Computed values

According to r2SCAN+rVV10, Zn3S2F2 (C2) has a magnetic moment of 0.00 Bohr magnetons per atom.
According to LDA, NaCl-type strontium monoxide has a magnetic moment of 0.00 Bohr magnetons per atom.
According to r2SCAN+rVV10, strontium pernitride (I4/mmm) has a magnetic moment of 0.00 Bohr magnetons per atom.
According to r2SCAN+rVV10, PbFCl-type strontium chloride fluoride has a magnetic moment of 0.00 Bohr magnetons per atom.
According to r²SCAN, PtPdAs (P-62m) has a magnetic moment of 0.00 Bohr magnetons per atom.
At the r2SCANh level, wolframite-type scandium orthotantalate shows a magnetic moment of 0.00 Bohr magnetons per atom.
According to r2SCAN+rVV10, NbReO6 (P21) has a magnetic moment of 0.00 Bohr magnetons per atom.
At the r²SCAN level, RbCdHfF7 (Cmcm) shows a magnetic moment of 0.00 Bohr magnetons per atom.